Simulation summary

amorphous SiO2 surface carrying 4.1 × 10¹⁴ OH/cm², band of the Si-O stretch of OH bonded to Si (mixed with the bend of OH bonded to Si; motion of the slab's own bonds; the highest in wavenumber of 3 such; one mode per cell) at the reacting site after the step O-H* + SiMe3Cl → O-SiMe3* + HCl, 1.5 nm² cell
functional: PBEsol
remark: not checked against measurements; one small patch, and a learned potential made the glass; the product may have lower forms; rough, from few k-points
in-plane IR intensity per cell (x + y): 5.3 km/mol